First-principles data

formula & method & net change in energy since the start [eV] \\
\hline
Si: the Si(001) surface with 1 Cl, 3 Ge and 2 Si added, structure b270d0 & PBEsol & -0.19 \\